Calculations on Y substituting for Nb in 2H-NbS2 in P63/mmc (1 in 8) with rVV10 yield a density of states within about 0.4 eV of the Fermi level of 0.626 states/eV per atom.

Calculations on a neutral Au-on-Pd antisite in Mn2PdAu3 in Cmmm (36-atom cell) with r²SCAN+rVV10 yield a density of states within about 0.4 eV of the Fermi level of 0.380 states/eV per atom, a net spin moment of the cell of 0.000 μB and a largest spin moment on one atom of 4.374 μB.

With PBEsol, we obtain for MnIn2SnO6 in R-3 (remark: not the ground state) a density of states within about 0.4 eV of the Fermi level of 0.168 states/eV per atom, a spin polarisation near the Fermi level of 87.99 % and a largest spin moment on one atom of 4.162 μB.

With LDA, we obtain for the Zr-Pt-Pd compound ZrPt₄Pd in Cmcm a density of states within about 0.4 eV of the Fermi level of 0.642 states/eV per atom.

With HSE06, we obtain for a neutral Sn interstitial (Snᵢ) in vanadium tin oxide V₂SnO₆ in P3̄1m (27-atom cell) a density of states within about 0.4 eV of the Fermi level of 0.126 states/eV per atom, a spin polarisation near the Fermi level of 99.99 %, a net spin moment of the cell of 10 μB and a largest spin moment on one atom of 1.324 μB.

With HSE06, we obtain for a neutral S vacancy defect (Vac_S) (next to 2 In and 2 Sc) in scandium indium sulfide ScIn₂S₄ in Imma (28-atom cell) a density of states within about 0.4 eV of the Fermi level of 0.255 states/eV per atom.

Calculations on anti-Th3P4-type Y₄Sb₃ with HSE06 yield a density of states within about 0.4 eV of the Fermi level of 0.795 states/eV per atom.

Calculations on a neutral As-on-Pd antisite (12-fold site) in PtPd5As in P4/mmm (28-atom cell) with r2SCAN yield a density of states within about 0.4 eV of the Fermi level of 0.625 states/eV per atom.

Calculations on a neutral La vacancy (site 1 of 2) in La6CO5 in C2/m (36-atom cell) with HSE12s yield a density of states within about 0.4 eV of the Fermi level of 0.270 states/eV per atom.

With BLYP, we obtain for a Pb-for-Al substitution (Pb_Al) in Cr-Al compound Cr₃Al in Pm3̄n (1 in 8) a density of states within about 0.4 eV of the Fermi level of 0.730 states/eV per atom.

Calculations on the Ni-Al compound Ni₇Al in Fm3̄m with optPBE-vdW yield a density of states within about 0.4 eV of the Fermi level of 1.304 states/eV per atom, a spin polarisation near the Fermi level of -34.82 % and a largest spin moment on one atom of 0.406 μB.

Calculations on Al5 In1 N3 P3 in P3m1 with HSE06 yield a density of states within about 0.4 eV of the Fermi level of 0.049 states/eV per atom.

Calculations on the molybdenum nickel phosphide MoNiP in Pnma with r2SCAN yield a density of states within about 0.4 eV of the Fermi level of 0.706 states/eV per atom.

Calculations on a neutral Ni vacancy defect (Vac_Ni) (site 2 of 4) in nickel zinc antimonide Ni₉Zn₂Sb in P4/mmm (48-atom cell) with PBEsol yield a density of states within about 0.4 eV of the Fermi level of 1.098 states/eV per atom, a spin polarisation near the Fermi level of -27.24 %, a net spin moment of the cell of 8.647 μB and a largest spin moment on one atom of 0.490 μB.

With HSE06, we obtain for a Ca-for-Sr substitution (Ca_Sr) in strontium gold silicide SrAuSi in P3̄m1 (1 in 18) a density of states within about 0.4 eV of the Fermi level of 0.552 states/eV per atom.

With optPBE-vdW, we obtain for a neutral Sr vacancy (site 2 of 2) in Sr4MoVO8 in Cmmm (28-atom cell) a density of states within about 0.4 eV of the Fermi level of 0.326 states/eV per atom and a largest spin moment on one atom of 0.833 μB.

With PBEsol, we obtain for the manganese iron germanide MnFe₁₄Ge in Cmmm a density of states within about 0.4 eV of the Fermi level of 1.008 states/eV per atom, a spin polarisation near the Fermi level of 23.43 % and a largest spin moment on one atom of 2.268 μB.

Calculations on Si substituting for Sb in Ba2MgSbO6 in Fm-3m (1 in 4) with SCAN+rVV10 (remark: doubtful: the average over energy may be far from the value at the Fermi level itself, and can even change the other way) yield a density of states within about 0.4 eV of the Fermi level of 0.605 states/eV per atom.

Calculations on a Pb-for-Ge substitution (Pb_Ge) (site 3 of 3) in yttrium platinum aluminum germanide Y₂Pt₃AlGe₄ in P4̄m2 (1 in 16) with HSE12 yield a density of states within about 0.4 eV of the Fermi level of 0.197 states/eV per atom.

With r²SCAN+SOC, we obtain for a Pd-for-Au substitution (Pd_Au) in Nb-Rh-Au compound Nb₆RhAu in Pm3̄ (1 in 4) a density of states within about 0.4 eV of the Fermi level of 0.961 states/eV per atom.

Calculations on a Sc-for-Ti substitution (Sc_Ti) in rock-salt titanium mononitride (12.5% Sc) with HSE06 yield a density of states within about 0.4 eV of the Fermi level of 0.316 states/eV per atom.

Calculations on niobium(II) sulfide (NbS) in P6̄m2 with vdW-DF-cx yield a density of states within about 0.4 eV of the Fermi level of 0.587 states/eV per atom.

With HSE06, we obtain for the Y-Zn-Al compound Y₈ZnAl₂ in C2/m a density of states within about 0.4 eV of the Fermi level of 0.769 states/eV per atom.

With r2SCAN, we obtain for a Li-for-Ga substitution (Li_Ga) (site 2 of 3) in Mn-Ga compound MnGa₆ in Cmcm (1 in 24) (remark: doubtful) a density of states within about 0.4 eV of the Fermi level of 0.350 states/eV per atom, a spin polarisation near the Fermi level of 0.79 %, a net spin moment of the cell of 0.416 μB and a largest spin moment on one atom of 3.066 μB.